Calculated properties

* V2S3 in P-1, (301) surface, ending in V2S3 over V2S3: DFT-r2SCAN tensile surface stress averaged over directions 0.2 N/m